Calculated properties

crystal & symmetry & system & functional & remark & result & measured \\
\hline
PtGeSe & P213 & - & r2SCAN & - & crystallographic density Dx 10.34 g/cc; signed distance to the hull of all other phases (positive above) 21 meV/atom; cohesive energy Ec 4.62 eV atom⁻¹ & PtGeSe (orthorhombic, Pca21): density 10.52 g/cm³ (X-ray density) \\
Cr5Si (chromium silicide) & Cmmm & - & r2SCAN & - & calculated band gap 0.00 eV & - \\
Ir2InSi2 (iridium indium silicide) & I4/mmm & - & r2SCAN & - & enthalpy of formation -0.39 eV atom⁻¹ & - \\
Zn3Ir5Nb5Mg2Sb2 (051) & Imm2 & - & r2SCAN & may be polar & specific surface energy 1.77 J/m^2 & - \\
Y7GeVW7O32 & P1 & - & r2SCAN+U & - & shear modulus of elasticity 70 GPa; Young's modulus 182 GPa & - \\
Li2CuAlP2 (lithium copper aluminum phosphide) & P-4m2 & (001) surface plane & r2SCAN & - & specific surface energy 0.78 J/m^2 & - \\
tetragonal YLiO2 & - & - & r2SCAN & - & crystallographic density Dx 4.16 g/cc; signed distance to the hull of all other phases (positive above) 32 meV/atom; cohesive energy Ec 5.99 eV atom⁻¹ & YLiO2 (phase not stated): density 4.12 g/cm³ \\
austinite CaZnAsO5H & - & - & r2SCAN & - & crystallographic density Dx 4.33 g/cc; signed distance to the hull of all other phases (positive above) -19 meV/atom; cohesive energy Ec 4.52 eV atom⁻¹ & density 4.12 g/cm³ (austinite) \\
α-SnS & Pnma & - & HSE06 & - & calculated band gap 1.14 eV & band gap 1.08 eV (orthorhombic, single crystal, 300 K, indirect, optical absorption) \\
Mn2Ni9Zn11Li2O24 & P-3m1 & - & r2SCAN+U & - & enthalpy of formation -1.53 eV atom⁻¹ & - \\
PtSiS (201) & P2_13 & - & r2SCAN+rVV10 & may be polar & specific surface energy 1.77 J/m^2 & - \\
AgIrO3 (silver iridium oxide) & Pn-3 & - & r2SCAN & - & maximum on-site magnetic moment 0.40 μB; saturation magnetic polarisation Js 0.04 T; absolute spin polarisation at the Fermi level 22 %; magnetic energy difference ΔE = E_other − EFM (lowest-energy other order) -14 meV per magnetic atom & - \\
CuV2O6 (copper vanadium oxide) & I-42d & - & HSE06 & - & calculated Eg^dir 3.63 eV; crystallographic density Dx 3.33 g/cc; signed distance to the hull of all other phases (positive above) 26 meV/atom & - \\
AcSi2 (actinium silicide) & P6/mmm & - & PBEsol & - & crystallographic density Dx 6.86 g/cc; signed distance to the hull of all other phases (positive above) 26 meV/atom; total density of states (TDOS) at EF 0.73 per eV per atom & - \\
Mn-Fe-Zn-Al compound Mn3FeZnAl3 & P4mm & - & r2SCAN & - & bulk modulus 107 GPa & - \\
Mg2Sn2As3P & C2 & Ge on As's site & r2SCAN+rVV10, against HSE06's band edges & - & ionization energy of the deepest defect level, measured from the nearer band edge 0.72 eV; dopant acceptor level above the VBM 0.72 eV & - \\